Hg<sub>2</sub>MgS<sub>3</sub> in No. 9, under uniaxial strain of -1.2% in the [010] direction | PBEsol | theoretical energy band gap 0.62 eV
C<sub>24</sub>H<sub>15</sub>F<sub>6</sub>O<sub>8</sub>NS<sub>8</sub> in No. 2 | optB86b-vdW | theoretical energy band gap 0.40 eV